{"formula": "Sr2Pb2ZrSnTi2O12", "sg": "I4mm", "xc": "DFT (r2SCAN)", "remark": "doubtful", "electron effective mass [m0]": 0.78}
{"formula": "CdI2-type SnSe₂", "case": "sheet, 3 monolayers", "xc": "DFT-LDA", "electron effective mass [m0]": 0.44}
{"formula": "S3 Si1 Sn1", "sg": "R3c", "xc": "WC", "remark": "doubtful", "electron effective mass [m0]": 0.78}
{"formula": "Ba3 O12 Sn2 Sr1 Zr2", "sg": "I4mm", "xc": "DFT (r2SCAN)", "electron effective mass [m0]": 0.33}
{"formula": "Mo2 S3 Se1", "sg": "C2/m", "case": "sheet, 2 monolayers", "xc": "GLLB-SC", "remark": "doubtful", "electron effective mass [m0]": 0.64}
{"formula": "Be2ZnF6", "sg": "C222", "xc": "GLLB-SC", "electron effective mass [m0]": 1.01}
{"formula": "In3GaSe4", "sg": "Pm", "case": "sheet, 2 layers", "xc": "PBE+D3(BJ)", "electron effective mass [m0]": 0.15}
{"formula": "Cs5 Na1 O12 Rb6", "sg": "Pmm2", "xc": "WC", "electron effective mass [m0]": 0.85}